Q: What does r2SCAN meta-GGA give for Cr3Rh2N [P4132]?
A: The computed band gap is 0.00 eV.